First-principles data

r²SCAN predicts that Rh_Zn in MgZn3Se4 [P-43m, No. 215] (an ordered alloy) has a minimum Rh–Se interatomic distance in charge state +2 of 2.40 Å, a distance of the Rh atom from the lattice site, charge +2 of 0.02 Å, a minimum Rh–Se interatomic distance in charge state +1 of 2.45 Å, a distance of the Rh atom from the lattice site, charge +1 of 0.02 Å, a minimum Rh–Se interatomic distance in charge state 0 of 2.52 Å and a distance of the Rh atom from the lattice site, charge 0 of 0.01 Å. r2SCAN+rVV10 predicts that Rh on As's site in monoclinic As2Se3 [P21/c] (on the 4e site with 3 Se neighbours at a mean 2.42 Å) has a minimum Rh–Se interatomic distance in charge state -3 of 2.36 Å, a distance of the Rh atom from the lattice site, charge -3 of 1.23 Å, a minimum Rh–As interatomic distance in charge state -4 of 2.37 Å and a distance of the Rh atom from the lattice site, charge -4 of 1.31 Å.